Task: estimate the r2SCAN+SOC result for a (112̄0)-oriented Ag₂LaSrGe₂ surface (space group P3̄m1) (film thickness 9.1 Å) (remark: doubtful: it includes the strain energy of another functional's geometry).
Answer: surface energy σ 1.08 J m-2

Q: What does MS1 give for Ge₂SnF₈ (space group C2/m)?
A: The calculated largest E_g near the Fermi energy is 3.721 eV and the calculated E_LUMO − E_HOMO is 3.721 eV.

Q: What does HSE06 give for Ni₄Ta₃ (space group I4/mmm)?
A: The average DOS within approximately ±0.2 eV of the Fermi level is 0.358 states/eV per atom.

Task: estimate the r²SCAN result for HfSi₃Ge₃C₇ (space group Cm).
Answer: density 5.698 g/cm^3, mean distance to the closest neighbouring atom 1.925 Å, unit-cell parameter a 23.38 Å, b-axis lattice constant 3.201 Å, c-axis length 4.482 Å and β (conventional cell) 101.0 deg